## (001)-oriented RhY6Te2 surface (Pnma, #62), Te termination above Y and Y
r2SCAN+rVV10 results
surface energy: 1.0 J/m^2

## NdAu3Al7 (R-3c), (10-11) surface, ending in half a plane of AuAl over Al, Al, AuAl and Nd
r²SCAN results
outward relaxation of surface Al atoms relative to the slab center: -0.26 angstrom
outward relaxation of surface Au atoms relative to the slab center: -0.21 angstrom

## cubic Y2O3 (Ia-3, #206), substitutional Ca on the Y site
HSE06 results
total magnetisation (charge state 0): 1 μB
total magnetisation (charge state -1): 0 μB

## wurtzite GaN (P63mc), C on Ga's site next to Sc on Ga's site
HSE06 results
Eb (> 0 is attractive) for EF at the VBM: 0.64 eV
Eb (> 0 is attractive) for EF at midgap: 0.38 eV
Eb (> 0 is attractive) for EF at the CBM: 0.45 eV
Eb (> 0 is attractive) for neutral defects: 0.45 eV